Computed values

Task: estimate the rev-vdW-DF2 result for the band of the Si-O stretch of O bonded to Mg and Si (the lower in wavenumber of 2 such; one mode per cell) at the reacting site before the step Mg-O-H* + Hf(NMe2)4 → Mg-O-Hf(NMe2)3* + HNMe2 (earlier: MgCp2 binds at O-H and loses Cp as CpH, then H2O replaces the grafted group's Cp with OH, releasing CpH) on α-cristobalite SiO2(101) with 4.9 single silanols per nm² (1.6 nm² cell) (remark: not checked against measurements; other bonds also changed, which the equation doesn't show).
Answer: infrared intensity (per cell, field normal to the surface) 44 km/mol